First-principles data

With HSE, we obtain for MgRuO4 [Pnc2, #30] (remark: doubtful: it relaxed to a cell whose proportions differ from the given one's by over 8%; without LO-TO splitting) a highest Γ-point phonon frequency of 814 cm⁻¹.
Calculations on ordered Cs0.5Rb0.5LiHgS2 [Cmm2, #35] with GGA-PBEsol (remark: without LO-TO splitting) yield a highest Γ-point phonon frequency of 386 cm⁻¹.
With r2SCAN+rVV10, we obtain for NbCo2B2 [Fmmm, #69] an electronic density of states near the Fermi level (within about 0.4 eV) of 0.550 states/eV per atom.
With SevenNet-0 (machine-learned potential), we obtain for Cu2HgO3 [R-3m] an enthalpy of formation of -0.39 eV atom⁻¹.
With vdW-DF-C09, we obtain for AgAl3 [Pmmn, #59] an electronic density of states near the Fermi level (within about 0.2 eV) of 0.286 states/eV per atom.
Calculations on 4H-Ag [P63/mmc, #194] (+2% biaxial (0001) strain at constant perpendicular cell length) with r2SCAN-L (remark: doubtful) yield a strain energy of 8.763 meV atom⁻¹.
With HSE, we obtain for CaMgInZn2 [F222, #22] an electronic density of states near the Fermi level (within about 0.4 eV) of 0.408 states/eV per atom, a highest zone-center phonon frequency of the computed cell of 243.7 cm⁻¹ and an energy of mixing ΔE_mix (reference states: CaMg2Zn2 and CaIn2Zn2, both in space group I4/mmm) of -35.76 meV atom⁻¹.
Calculations on Al6P2AsSb3 [P3m1, #156] ((11-20)-plane biaxial strain: -3%) with optB88-vdW yield an atomic volume of 24.7 Å³/atom.
Calculations on AgSr2LaSe4 [P2/m] (on the lattice of NaSr2LaSe4) with HSE yield a computed band-gap energy of 1.93 eV.
Calculations on ordered PtS1.5Te0.5 [P3m1, #156] ((0001)-plane biaxial strain: +1.5%) with optB88-vdW yield an atomic volume of 20.6 Å³/atom.
With GGA-PBEsol, we obtain for Au3TaTe4 [P-43m] a static dielectric constant κ of 11.8.
With r²SCAN, we obtain for Ca2Co4B4ON [Cmmm, #65] (under uniaxial strain of +2.4% in the [100] direction) a distance from oxygen to the furthest atom in its first coordination sphere of 1.559 Å and an average transverse strain of -0.493 %.
With r²SCAN, we obtain for Ga2Te5 [I4/m, #87] ((001)-plane biaxial strain: -1.2%) a strain energy of 1.296 meV atom⁻¹ and an average in-plane stress (tensile positive) of -0.475 GPa.
Calculations on ordered Mg0.4Cd0.4Zn0.2Se [Imm2, #44] with HLE17 yield an effective mass of electrons of 0.20 mₑ.
Calculations on Ag2CuAl [Pmmm, #47] with r²SCAN yield an enthalpy of formation of 0.01 eV atom⁻¹.
Calculations on TiAu5 [P-62m] (on the lattice of ScAu5) with OFR2 (remark: doubtful: the average over energy may be far from the value at the Fermi level itself, and can even change the other way) yield an electronic density of states near the Fermi level (within about 0.2 eV) of 0.694 states/eV per atom.